DFT results

Compound  Case  Functional  Remark  Result
monoclinic (P21/c) ZrO2 with Sc on 12.5% of the cation sites and compensating vacancies on 3.12% of the O sites  clamped to the polar phase's (001) plane at -2% biaxial strain, in its own lowest orientation, one quasi-random Zr28Sc4O62 cell  r2SCAN+rVV10  -  CN_eff(Sc) 6.1; average bond length of Sc 2.101 angstrom; CN_eff(Zr) 6.5; average bond length of Zr 2.114 angstrom; CN_eff(O) 3.4; average bond length of O 2.113 angstrom
scandium and vanadium co-doped tetragonal-phase HfO2 (P42/nmc), at 6.25% and 6.25% of cation sites, respectively  fully relaxed Hf28Sc2V2O64 supercell, one special quasi-random structure  r2SCAN+rVV10  the tetragonal cell is distorted, and is tetragonal only on average  CN_eff(Sc) 6.4; average bond length of Sc 2.162 angstrom; CN_eff(Hf) 6.5; average bond length of Hf 2.127 angstrom; CN_eff(V) 4.0; average bond length of V 1.747 angstrom
tetragonal (P42/nmc) Hf0.5Zr0.5O2 with Sc on 12.5% of the cation sites and Mo on 6.25% of the cation sites  stress-free, one quasi-random Hf13Zr13Sc4Mo2O64 cell  r2SCAN+rVV10  -  CN_eff(Sc) 6.7; average bond length of Sc 2.173 angstrom; CN_eff(Hf) 6.6; average bond length of Hf 2.134 angstrom; CN_eff(Zr) 6.8; average bond length of Zr 2.155 angstrom
antipolar Pbca-ZrO2 with 6.25% of the host cations replaced by scandium and 3.12% by tungsten  fully relaxed Zr29Sc2WO64 supercell, one special quasi-random structure  r2SCAN+rVV10  -  CN_eff(Sc) 6.8; average bond length of Sc 2.169 angstrom; CN_eff(Zr) 6.8; average bond length of Zr 2.146 angstrom; CN_eff(W) 6.6; average bond length of W 1.983 angstrom